PW6B95-D3(BJ)//ωB97X-D3(BJ) run on the gas-phase silylation Sb(N(CH3)2)3 + Si2H6 → Sb(N(CH3)2)2(SiH3) + SiH3N(CH3)2 (remark: not checked against measurements) finished: enthalpy change of the reaction at 298 K = -45.3 kJ mol⁻¹
r2SCAN+rVV10//rev-vdW-DF2 run on adlayer of CuCp on Al/Cu-terminated θ-CuAl2(101), 1.41 nm² cell (remark: not checked against measurements; may be far too high, as forms that rebuild the surface were set aside) finished: E_f per adsorbate at 5.0 nm⁻² (average, referenced to Cu(s), CH₄(g) and H₂(g)) = 6.65 eV
PBE0-D3(BJ) on r2SCAN+rVV10 geometries run on amorphous MgAl2O4, one H2O molecule (remark: not checked against measurements; a learned potential made the glass; for the intact gas, which may also react with the glass; may be too low, as a cell with no path isn't counted; in some cells the gas reacts beyond the saddle) finished: median permeation barrier over 2 cells (highest point on the lowest-barrier path through the glass, relative to the free gas) = 2.10 eV, activation energy for diffusion, from the most stable site to the top of the easiest path through the glass (median of 2 cells) = 2.46 eV
r²SCAN run on amorphous InGaZnO4 (cooled at 3 K/ps), Ga atom (with a share of the trapped electrons; neighbours O at 1.89, 1.95 and 1.95 Å; nearest metal In at 2.66 Å; 1.56 Å from the defect) at an O vacancy holding one H (charge -1; as H on metal; the missing O was bonded to 1 In, 1 Ga and 1 Zn; nearest metals Ga at 1.6 Å, In at 1.9 Å, Zn at 1.9 Å, Ga at 3.2 Å and In at 3.5 Å) (remark: such values missed their lab check; a learned potential made the glass; metals trap two of the electrons, and in HSE06 such forms are almost never as stable as charge +1; includes a lasting rearrangement of the glass) finished: NQCC C_Q for Ga-71 = 33.9 MHz, quadrupolar asymmetry = 0.11
PBEsol run on hydroxyl-covered (0001) face of alpha-Al₂O₃ with 15.3 bridged OH groups/nm², band of the scissor of CH2 bonded to two C (mixed with the antisymmetric deformation of CH3 bonded to C; one mode per cell) at the reacting site after the step O-H* + Si(nPr)Cl3 → O-Si(nPr)Cl2* + HCl, 1.4 nm² cell (remark: not checked against measurements; the product may have lower forms) finished: infrared intensity I⊥ (per cell, field perpendicular to the surface plane) = 0.1 km/mol
LAK on r2SCAN geometries run on amorphous Ga-Zn oxide (Ga:Zn = 2:1), Zn atom (bonded to 5 O; 3.01 Å from the defect) at interstitial H (charge -1; as a hydroxyl; nearest metals Ga at 2.4 Å, Ga at 2.5 Å, Ga at 2.6 Å, Ga at 2.8 Å and Zn at 3.0 Å) (remark: such values missed their lab check; a learned potential made the glass; metals trap two of the electrons; includes a lasting rearrangement of the glass) finished: ⁶⁷Zn quadrupole coupling constant (C_Q) = 14.9 MHz
HSE06 on r2SCAN geometries run on isolated Co atom dissolved in a-SiOₓ of composition x = 1.75, charge 0, mean over cells (remark: not checked against measurements; the glass is a bond-switching model) finished: barrier for 10 Å migration out of its deepest site = 1.42 eV
BEEF-vdW on rev-vdW-DF2 geometries run on (111) face of bare rhodium, ordered monolayer of the alcohol C10H5F17O (R-OH → RO* + ½ H2, R = 1H,1H,2H,2H-perfluorodecyl), 3.22 molecules per nm², 2 per cell (remark: not checked against measurements) finished: per-molecule reaction energy ΔEr (from the uncoated surface and gaseous reactant, ΔEr < 0 favorable) = -0.80 eV, work function of the bare surface = 5.36 eV